Simulation summary

compound & symmetry & method & computed bandgap [eV] \\
\hline
Cu$_{3}$Rb$_{3}$Sb$_{2}$ & R$\bar{3}$m, rhombohedral & HSE06 hybrid DFT & 1.9 \\
VFePb$_{2}$O$_{6}$ & P4mm, tetragonal & r²SCAN+U & 0.0 \\
B$_{3}$Se$_{4}$S & P2$_{1}$/c, monoclinic & r²SCAN+rVV10 & 2.0 \\
InBiCs$_{2}$I$_{6}$ & Fm$\bar{3}$m, cubic & HSE06 hybrid DFT & 0.5 \\